Simulation summary

Ca3MgNb2O9 (space group P3c1) / r²SCAN / magnetization M: 0.0 μB/atom
Rh2CoIn (space group Fm-3m) / r²SCAN / magnetization M: 0.7 μB/atom
WMoSe4 (space group Pmma) / r²SCAN / magnetization M: 0.0 μB/atom
HfIrZn (space group Cmcm) / r²SCAN / magnetization M: 0.0 μB/atom
W2B (space group I4/m) / r²SCAN / magnetization M: 0.0 μB/atom
PbInBr3 (space group R-3) / BEEF-vdW / magnetization M: 0.0 μB/atom
Cs2TlAsI6 (space group R-3) / r2SCAN+rVV10 / magnetization M: 0.0 μB/atom
ThZnPN (space group R-3m) / PBEsol / magnetization M: 0.0 μB/atom
IrBeSi (space group Pnma) / r²SCAN / magnetization M: 0.0 μB/atom
LiPt2Pb3 (space group R3m) / r²SCAN / magnetization M: 0.0 μB/atom
Ba2Ca2TlBi (space group P4mm) / r²SCAN / magnetization M: 0.0 μB/atom
Cs2Ti2O5 (space group P-43m) / r2SCAN+rVV10 / magnetization M: 0.0 μB/atom
Sb2O2(CO3) (space group Cc) / r2SCAN+rVV10 / magnetization M: 0.0 μB/atom
zinc-blende AlN / r2SCAN+rVV10 / magnetization M: 0.0 μB/atom
CsAsO2 (space group C2/c) / r2SCAN+rVV10 / magnetization M: 0.0 μB/atom
LuScOsPt (space group F-43m) / PBEsol / magnetization M: 0.0 μB/atom